compound	system	method	remark	net s spin on the atom (in its PAW sphere) [electrons]
amorphous InGaZnO4 of low density (4.75 g/cm³)	H atom (neighbours Ga at 1.63 Å (which has 3 O), In at 1.89 Å (4 O); nearest O at 2.72 and 2.76 Å) at an O vacancy holding one H (charge 0; as H on metal; the missing O was bonded to 2 In and 1 Ga; nearest metals Ga at 1.7 Å, In at 1.9 Å, Ga at 3.3 Å, In at 3.4 Å and Zn at 3.7 Å)	r2SCAN	a learned potential made the glass; this form is never the stable one in HSE06	0.002